Computed values

Compound	Space group	System	Method	Result
Rb₂Sb₂Al₂O₇	P3̄m1, No. 164	N on the O site (5-fold site), substitution level 1/14	HSE06	computed widest gap near the Fermi level 2.069 eV; computed gap between filled and empty levels 2.069 eV; net spin moment of the cell 1 μB; largest spin moment on one atom 0.583 μB
Al₅Ti	C2/m, No. 12	-	r²SCAN	shortest distance between two atoms 2.784 Å